According to r2SCAN meta-GGA, As substituting for Ge in SrRu2Ge2 (I4/mmm) (1 in 10) has a substitution energy of -0.62 eV.

At the r2SCAN meta-GGA level, a (001)-oriented MgLa2 surface (Cmcm) (8.6 Å thick film) (remark: doubtful: the cells may differ in a second way, such as a distortion that only some of them made, so their differences needn't come from the stated change) shows an electronic DOS in a window of about ±0.2 eV centered on the Fermi energy of 1.533 states/eV per atom.

According to vdW-DF-C09, a (110)-oriented AuCu2Zn surface (Pmm2) (8.7 Å thick film) (remark: doubtful) has an electronic DOS in a window of about ±0.2 eV centered on the Fermi energy of 0.309 states/eV per atom.

According to r2SCAN meta-GGA, Ti3MoCo2Si3 (Amm2) has a lattice parameter along the a axis of 3.449 angstrom, a lattice parameter b of 10.76 angstrom and a lattice parameter c of 6.539 angstrom.